[HSEsol] trigonal Fe2Ga3(0001) surface (P-3m1, #164), 14.6 Å film (remark: doubtful: it includes the strain energy of another functional's geometry): E_surf = 1.82 J/m^2
[HISS] orthorhombic GeSSe (Pmm2, #25): calculated minimum vertical band gap = 1.488 eV
[SevenNet-0 (machine-learned potential)] α-yttrium dicarbide, substitutional Si impurity at the C site, 1 in 16 (remark: doubtful: this method may have relaxed the cell to another structure than the given one): substitution energy = 1.72 eV
[PET-OMAD-S (machine-learned potential)] MoIr2Al (P4/mmm), (110) surface, 8.0 Å film: E_surf = 2.89 J/m^2
[r2SCAN meta-GGA] cubic BAs (F-43m), Sb substituting for B, 1 in 27: a = 4.838 Å, average nearest-neighbor distance at the 4-coordinate dopant site = 2.498 Å, ΔV/V (per-atom volumes) = 3.456 %
[r2SCAN+SOC] cubic Sc2IrAl (Fm-3m, #225), neutral vacancy on the Sc sublattice, 32-atom cell, from the pure elements: defect formation energy = 0.83 eV
[DFT-LDA] tetragonal InSn2(001) surface (I4/mmm, #139), 7.4 Å film (remark: doubtful): mean density of states in a window of roughly ±0.2 eV centred on EF = 0.676 states/eV per atom
[r2SCAN meta-GGA] orthorhombic ordered Sn0.5Ge0.25Si0.25O2(100) surface (Imm2, #44), 9.7 Å film: electron affinity χ = 5.61 eV
[DFT-LDA] monoclinic Ge3SSeTe(010) surface (Cm, #8), 5.9 Å film (remark: doubtful: it includes the strain energy of another functional's geometry): E_surf = 0.52 J/m^2
[r2SCAN meta-GGA] CdHg2Zn3S6 (P3m1), Bi substituting for Zn (site 1 of 3), 1 in 12: substitution energy = 2.90 eV
[r2SCAN+D4] Sr4BiSbO (Cmcm) (remark: doubtful: it includes the strain energy of another functional's geometry): ΔEf = -1.78 eV per atom
[r2SCAN meta-GGA] NiGa4Al (I4/mcm), In substituting for Ga, 1 in 16: a = 6.265 Å, unit cell dimension c = 9.704 Å, average nearest-neighbor distance at the 9-coordinate dopant site = 2.801 Å, ΔV/V (per-atom volumes) = 2.044 %
[DFT (PBEsol)] orthorhombic CePt(110) surface (Cmcm, #63), 3.6 Å film: E_surf = 1.35 J/m^2
[v2-sregTM] hexagonal RhNi3(0001) surface (P63/mmc, #194), 6.1 Å film: net magnetic moment μ = 0.80 Bohr magnetons per atom
[PET-OMat-S (machine-learned potential)] orthorhombic SrPd2Bi (Pmmn, #59): cell volume per atom = 25.4 A^3/atom
[HSE06 hybrid DFT] orthorhombic lanthanum gallium oxide, substitutional Ba impurity at the La site, 1 in 8: M_tot per cell = 1 μ_B
[DFT (PBEsol)] tetragonal HfTaMn2(110) surface (P4/mmm, #123), 8.7 Å film: average nearest-neighbor distance ⟨dNN⟩ = 2.571 Å, film thickness t from the outermost nuclear positions = 6.783 Å, shortest nearest-neighbor distance = 2.523 Å
[rVV10] triclinic SrInBF6 (P1, #1), two-dimensional (2D) nanosheet, 2 layers (remark: doubtful): ionization energy = 7.29 eV
[r2SCAN meta-GGA] triclinic ordered CdSi0.5Ge0.5P0.5As1.5 (P1, #1): conduction-band effective mass = 0.07 mₑ
[HSE06 hybrid DFT] tetragonal In2Se5 (I4/m, #87): conduction-band effective mass = 0.21 mₑ
[r2SCAN meta-GGA] tetragonal Ta3VW4(110) surface (P4/mmm, #123), 6.7 Å film: average nearest-neighbor distance ⟨dNN⟩ = 2.701 Å, film thickness t from the outermost nuclear positions = 4.513 Å, shortest nearest-neighbor distance = 2.589 Å
[MS2] orthorhombic Mg4La2PtAg (Amm2, #38), neutral vacancy on the La sublattice (next to 3 Ag and 10 Mg), 32-atom cell, from the pure elements (remark: doubtful: it includes the strain energy of another functional's geometry): defect formation energy = 2.16 eV
[vdW-DF-C09] rhombohedral BiInMn2O6 (R3, #146), substitutional As impurity at the Bi site, 1 in 4: M_tot per cell = 32 μ_B, maximum local spin moment = 4.025 μ_B
[HSEsol] tetragonal Fe6PtPdNi4 (P4mm, #99), substitutional Cu impurity at the Ni site (site 3 of 4), 25% Cu: mean density of states in a window of roughly ±0.4 eV centred on EF = 0.439 states/eV per atom, spin polarization near the Fermi level = -52.27 %, M_tot per cell = 21.53 μ_B, maximum local spin moment = 3.312 μ_B